DFT results

We ran r²SCAN on a neutral O interstitial in Sc12TiIn3 (P4/mmm) (32-atom cell) and found that its DOS within ~0.4 eV of EF is 1.273 states/eV per atom.
We ran LDA on a Hg atom occupying an Al lattice site in tetragonal AlRh3 (No. 139) (substituted fraction x = 1/8) and found that its DOS within ~0.4 eV of EF is 0.901 states/eV per atom.
We ran rVV10 on a neutral Nb vacancy (site 2 of 2) in Nb2WMoSe8 (P3m1) (36-atom cell) and found that its DOS within ~0.4 eV of EF is 0.410 states/eV per atom.
We ran r²SCAN on a Pd atom occupying a W lattice site in tetragonal WGe2 (No. 139) (substituted fraction x = 1/9) and found that its DOS within ~0.4 eV of EF is 0.237 states/eV per atom.
We ran HISS on A15 V3Ge and found that its DOS within ~0.4 eV of EF is 0.758 states/eV per atom.
When cubic CuIrBa2O6 (No. 225) is calculated with LDA, the DOS within ~0.4 eV of EF is 0.928 states/eV per atom, the degree of spin polarisation around EF is -0.38 % and the maximum atom-resolved spin moment is 0.092 μ_B.
When a Pb atom occupying an As lattice site in trigonal Ni2LaBaAs2 (No. 164) (substituted fraction x = 1/8) is calculated with r2SCAN+rVV10, the DOS within ~0.4 eV of EF is 0.681 states/eV per atom.
When trilayer nickelate Ni3La4O8 is calculated with OFR2, the DOS within ~0.4 eV of EF is 0.259 states/eV per atom.
We ran GGA-PBEsol on a neutral Ru-on-In antisite in RuIn2BiO8 (Cmmm) (24-atom cell) (remark: doubtful) and found that its DOS within ~0.4 eV of EF is 0.340 states/eV per atom, its degree of spin polarisation around EF is 23.53 %, its total spin magnetic moment of the cell is 0.921 μ_B and its maximum atom-resolved spin moment is 0.920 μ_B.
We ran GGA-PBEsol on a neutral Al vacancy in orthorhombic AlPt3Fe2 (No. 65) (supercell of 36 atoms) and found that its DOS within ~0.4 eV of EF is 0.699 states/eV per atom, its degree of spin polarisation around EF is -51.26 %, its total spin magnetic moment of the cell is 40.01 μ_B and its maximum atom-resolved spin moment is 3.033 μ_B.
When a Pb atom occupying a Si lattice site in FeSi-type TcSi (substituted fraction x = 1/16) is calculated with optB86b-vdW, the DOS within ~0.4 eV of EF is 0.710 states/eV per atom.
When a neutral Al-on-Cr antisite in CrPt2Al (P4/mmm) (32-atom cell) is calculated with MS1, the DOS within ~0.4 eV of EF is 0.424 states/eV per atom, the degree of spin polarisation around EF is 33.07 %, the total spin magnetic moment of the cell is 26.77 μ_B and the maximum atom-resolved spin moment is 3.426 μ_B.